| Compound | Space group | Case | Theory | Remark | ²⁹Si isotropic hyperfine coupling constant [MHz] | Silicon-29 dipolar hyperfine coupling constant (A∥ − A_iso)/2 [MHz] |
|---|---|---|---|---|---|---|
| 4H-SiC | P63mc | Ag on Si's site, 4H polytype, charge 0, spin 3/2, on the hexagonal site of Si, about C3v symmetry, nucleus: Si with 4 C at 1.85 to 1.89 Å, 3.13 Å from the atom with the most spin, mean of 3 alike | DD-PBE0 on HSE06 geometries | the isotropic part lacks core polarization | 4.47 | -0.34 |
| diamond cubic Si | Fd-3m, cubic | single vacancy adjacent to interstitial Li (V_Si–Li_i), charge +1, spin 1, about C3v symmetry, nucleus: Si with 4 Si at 2.35 to 2.36 Å, 5.78 Å from the atom with the most spin, mean of 6 alike | PBEsol on HSE06 geometries | the isotropic part lacks core polarization | -3.17 | -1.12 |